crystal, space group, theory, MAE/V [MJ/m³], magneto-crystalline anisotropy energy E_MCA [meV per magnetic atom]
trigonal Rb₃Mn₂GeCl₉, "P3̄m1, trigonal", r2SCAN + SOC, -0.0079, -0.0097